DFT results

compound & symmetry & functional & limited conduction-band DOS effective mass from HSE06 [m₀] \\
\hline
InAlTe$_3$ & #9 & derived from a calculation of masses (PBEsol's bands fitted to HSE06's, with spin-orbit coupling) & 0.51 \\